Compound & Space group & Case & Functional & Remark & Result \\
\hline
cubic perovskite SrNbO3 & Pm-3m & - & LDA & - & density of states within about 0.2 eV of the Fermi energy 0.240 states/eV per atom \\
CaSc2Pt3 & #123 & - & r2SCAN & - & density of states within about 0.2 eV of the Fermi energy 0.524 states/eV per atom \\
ScHfAl4 & F-43m & - & HISS+SOC & - & density of states within about 0.2 eV of the Fermi energy 0.254 states/eV per atom \\
FeNiAg2 & #99 & - & optPBE-vdW & - & density of states within about 0.2 eV of the Fermi energy 0.856 states/eV per atom; Fermi velocity averaged over the Fermi surface 2.660 10⁵ m/s; spin polarization around the Fermi energy -66.54 %; largest local magnetic moment (spin contribution) 2.813 Bohr magnetons; MAE per atom (> 0 for easy axis) -0.014 meV per atom; uniaxial magnetocrystalline anisotropy constant K_u (positive for easy axis) -0.154 MJ/m³ \\
Ba3Cu2O5 & #71 & - & r2SCAN & - & density of states within about 0.2 eV of the Fermi energy 0.210 states/eV per atom \\
CdSnZnSe3 & #156 & - & HSE06 & - & density of states within about 0.2 eV of the Fermi energy 0.068 states/eV per atom \\
Co5Ga4Al & #123 & +1.5% uniaxial strain along [110], other dimensions held & MS-B86bl & doubtful: the average over energy may be far from the value at the Fermi level itself, and can even change the other way & density of states within about 0.2 eV of the Fermi energy 0.582 states/eV per atom \\
AgZnGa2 & #63 & - & r2SCAN+SOC & - & density of states within about 0.2 eV of the Fermi energy 0.276 states/eV per atom \\
ε-ditungsten carbide & - & -1% biaxial strain in the (11-20) plane & LDA & - & density of states within about 0.2 eV of the Fermi energy 0.570 states/eV per atom \\
Sr4Ag3Ga & #25 & on the lattice of Sr4Zn3Ga & LDA & - & density of states within about 0.2 eV of the Fermi energy 0.684 states/eV per atom \\
MnRu5Al4 & #123 & - & PBEsol & - & density of states within about 0.2 eV of the Fermi energy 0.734 states/eV per atom; spin polarization around the Fermi energy 19.67 %; largest local magnetic moment (spin contribution) 2.489 Bohr magnetons; MAE per atom (> 0 for easy axis) 0.000 meV per atom; uniaxial magnetocrystalline anisotropy constant K_u (positive for easy axis) -0.004 MJ/m³; atomic orbital magnetic moment (most magnetic element) 0.024 Bohr magnetons \\
SrCa4Ag5 & #123 & - & optB88-vdW & - & density of states within about 0.2 eV of the Fermi energy 0.705 states/eV per atom \\
NiPt2 & Cmmm & - & PBEsol & - & density of states within about 0.2 eV of the Fermi energy 1.696 states/eV per atom; spin polarization around the Fermi energy -34.95 %; largest local magnetic moment (spin contribution) 0.592 Bohr magnetons \\
Hf5Co & Cmmm & - & LDA & - & density of states within about 0.2 eV of the Fermi energy 1.159 states/eV per atom \\
RuCo5Al4 & #123 & at 5 GPa & PBEsol & - & density of states within about 0.2 eV of the Fermi energy 0.692 states/eV per atom; spin polarization around the Fermi energy 23.23 %; largest local magnetic moment (spin contribution) 0.714 Bohr magnetons \\
Hf6AlGaN & F-43m & - & r2SCAN & - & density of states within about 0.2 eV of the Fermi energy 0.826 states/eV per atom \\
antiperovskite La3InO & Pm-3m & - & PBEsol & - & density of states within about 0.2 eV of the Fermi energy 0.605 states/eV per atom \\
IrCo6Pt & #187 & - & PBEsol & - & density of states within about 0.2 eV of the Fermi energy 1.056 states/eV per atom; spin polarization around the Fermi energy -13.28 %; largest local magnetic moment (spin contribution) 1.629 Bohr magnetons; MAE per atom (> 0 for easy axis) 0.487 meV per atom; uniaxial magnetocrystalline anisotropy constant K_u (positive for easy axis) 6.786 MJ/m³; atomic orbital magnetic moment (most magnetic element) 0.082 Bohr magnetons \\
MoNi3Ag4 & #160 & - & N12 & - & density of states within about 0.2 eV of the Fermi energy 0.935 states/eV per atom; spin polarization around the Fermi energy -27.88 %; largest local magnetic moment (spin contribution) 0.441 Bohr magnetons \\
Au3Cd4 & I4/mmm & - & LDA & - & density of states within about 0.2 eV of the Fermi energy 0.323 states/eV per atom \\
Sc5RuPd4 & #123 & - & HISS & - & density of states within about 0.2 eV of the Fermi energy 0.406 states/eV per atom \\
Pt3Mg & I4/mmm & - & r2SCAN & - & density of states within about 0.2 eV of the Fermi energy 1.071 states/eV per atom; Fermi velocity averaged over the Fermi surface 2.656 10⁵ m/s \\
Cr2In2C & #194 & - & r2SCAN & - & density of states within about 0.2 eV of the Fermi energy 0.509 states/eV per atom; spin polarization around the Fermi energy 13.50 %; largest local magnetic moment (spin contribution) 1.363 Bohr magnetons \\
hexagonal tantalum disilicide & - & -1% uniaxial strain along [11-20] & r2SCAN & - & density of states within about 0.2 eV of the Fermi energy 0.334 states/eV per atom; strain energy per atom 1.714 meV per atom; uniaxial stress σ (positive in tension) -3.771 GPa \\
EuPd2Si2 & #129 & - & MS-B86bl & - & density of states within about 0.2 eV of the Fermi energy 1.269 states/eV per atom; spin polarization around the Fermi energy 65.79 %; largest local magnetic moment (spin contribution) 6.458 Bohr magnetons \\
L21 TiCu2Al & - & +2.4% biaxial strain in the (111) plane & LDA & - & density of states within about 0.2 eV of the Fermi energy 0.458 states/eV per atom; Fermi velocity averaged over the Fermi surface 4.648 10⁵ m/s \\
ZrSeTe & #156 & - & r2SCAN+D3(BJ) & - & density of states within about 0.2 eV of the Fermi energy 0.119 states/eV per atom; structural energy difference relative to the P1 form -5.88 meV per atom \\
ScHfNi4Al2 & #187 & - & LDA & - & density of states within about 0.2 eV of the Fermi energy 0.725 states/eV per atom \\
HfZrTaS6 & #156 & - & HSE06+D3(BJ) & - & density of states within about 0.2 eV of the Fermi energy 0.204 states/eV per atom \\
HfNi3Si4 & Pm & - & r2SCAN & - & density of states within about 0.2 eV of the Fermi energy 0.374 states/eV per atom \\
Ta2Co3NiSi4 & C222 & on the lattice of Hf2Co3NiSi4 & r2SCAN & - & density of states within about 0.2 eV of the Fermi energy 0.703 states/eV per atom; G_H 86.44 GPa; E_Hill 224.3 GPa; isotropic Poisson ratio (VRH) 0.297; longitudinal sound velocity v_l (polycrystalline) 5.778 km s⁻¹; transverse acoustic velocity v_T in polycrystalline form 3.103 km s⁻¹ \\
Sc2YSe & R3m & - & MS1 & - & density of states within about 0.2 eV of the Fermi energy 0.860 states/eV per atom; Fermi velocity averaged over the Fermi surface 1.982 10⁵ m/s \\